Computed values

formula & space group & system & method & result \\
\hline
ordered MgS0.2Se0.8 & #71 & - & DFT-HSE06 & calculated lowest direct bandgap 2.700 eV; hole conductivity effective mass (directional harmonic mean) 0.557 m0 \\
Be4Hg3S6Se & #160 & - & DFT-HSE06 & calculated lowest direct bandgap 1.260 eV \\
Sc3IrGaAl2SnGe & #46 & - & PET-OMat-S (machine-learned potential) & wavenumber of the lowest-lying optical phonon at the Brillouin zone centre (negative if imaginary) 68.87 cm^-1 \\
ZnPo & P63mc & - & DFT-r2SCAN & polycrystalline transverse sound velocity 1.623 km s⁻¹; elastic Debye temperature θD 170.7 K \\
HfSnPt2Se8 & #10 & biaxially strained by -1.5% in the (001) plane & rev-vdW-DF2 & mean atomic volume 23.2 Å³/atom \\
InGa7Se7S & P3m1 & at 6 GPa & DFT (LDA) & hole conductivity effective mass (directional harmonic mean) 0.204 m0 \\
Ag4Co & #72 & - & DFT-HSE06 & total magnetic moment per atom 0.42 Bohr magnetons per atom \\
KTcBr6 & #148 & - & PET-OMat-S (machine-learned potential) & wavenumber of the lowest-lying optical phonon at the Brillouin zone centre (negative if imaginary) 26.79 cm^-1 \\
C12H24N2S2 & #2 & at a pressure of 1.5 GPa & evGW0@r²SCAN & calculated Eg 4.57 eV \\
KCNS & Pbcm & +2% uniaxial strain along [100] & DFT-PBEsol & calculated Eg 3.96 eV \\
HfOs4Zn2Ge & #123 & - & DFT-r2SCAN & mean atomic volume 14.5 Å³/atom \\
Fe4Ga3Ge & #123 & - & PBEsol+DMFT & largest lasting magnetic moment of any d shell in the paramagnetic regime 0.665 μ_B; max. d-shell μ_inst 1.798 μ_B; mass enhancement m*/m 1.693 \\